First-principles data

compound; space group; theory; remark; formation energy per atom [eV per atom]; experiment
SrPdH₆; R3̄m; MACE-MPA-0 (machine-learned potential); -; -0.31; -
η-AuSn4; Ccce; LDA; -; -0.09; AuSn4 (η, Aea2): formation enthalpy -38.7 kJ/mol (273 K)
barium titanium sulfide (BaTiS₃); R3̄c; LDA; doubtful: it includes the strain energy of another functional's geometry; -1.82; -
Sc₃In₂GaN₆; Amm2; HSE; -; -0.91; -
WNbC₂; R3m; MS2; doubtful: it includes the strain energy of another functional's geometry; -0.17; -
V₂Pd; P4/nmm; LDA; -; -0.19; -
vanadium diantimonide (VSb₂); I4/mcm; MACE-MPA-0 (machine-learned potential); -; -0.09; -
Hg₂Zn₄S₃Se₃; P3m1; HSE; -; -0.68; -
MgCoNi₂C; P4/mmm; HSE; doubtful: it includes the strain energy of another functional's geometry; -0.03; -
Lu₄N₂S₂Se; C2/m; r2SCAN+D3(BJ); -; -2.20; -
CaSnO₂S; P4mm; LDA; doubtful: it includes the strain energy of another functional's geometry; -2.15; -
ZrTi3Au4; P4mm; PET-MAD-S 1.6 (machine-learned potential); -; -0.47; -